First-principles data

Tm2InTe in Cmcm by r2SCAN+rVV10 (remark: 4f moments left out) => net magnetization 0.00 μB/atom
Ga₃₈As₃₃(0 0 1) surface in P-4m2 by r²SCAN (remark: on the second side of (001), next to Ga) => energy of dissociatively adsorbed H₂ with adjacent fragments, using the r²SCAN functional -0.47 eV